We ran PBEsol on a substitutional Nb atom in Ge (net charge +1, off-centre Nb in the optimised geometry, akin to an interstitial with an adjacent vacancy) (remark: rough, as its electronic state depends on the k-points) and found that its distance from Nb to Ge (the nearest Ge among the neighbors of Nb and of its starting site) is 2.54 Å, its distance from Nb to Ge (the 2nd to 3rd nearest Ge among the neighbors of Nb and of its starting site) is 2.62 Å, its distance from Nb to Ge (the 4th to 6th nearest Ge among the neighbors of Nb and of its starting site) is 2.64 Å, its distance from Nb to Ge (the 7th to 8th nearest Ge among the neighbors of Nb and of its starting site) is 2.97 Å, its distance from Nb to Ge (the 9th nearest Ge among the neighbors of Nb and of its starting site) is 2.99 Å and its distance from Nb to Ge (the 10th nearest Ge among the neighbors of Nb and of its starting site) is 4.45 Å.